{"compound": "V_Al near the Al2O3/Al0.25Ga0.75N(0001) interface", "system": "interface 1: Ga-polar Al0.25Ga0.75N(0001) against Al2O3, site 0.8 Å into Al0.25Ga0.75N with 3 N and 1 O neighbours", "method": "r²SCAN", "remark": "one site in one model; a metastable level in HSE06; includes a wider rearrangement of the stack; not converged with the cell's size; the same calculation in HSE06 missed its lab check", "(+2/-1) charge transition level above the VBM of Al0.25Ga0.75N [eV]": 1.13}